{"formula": "SiO₂ with the LAU topology at 385 K and 4 bar", "case": "Xe alone", "xc": "VASP (rev-vdW-DF2)", "diffusion barrier [RT]": 9.22, "base-10 logarithm of the Henry's law coefficient in mmol/g/bar": 0.840}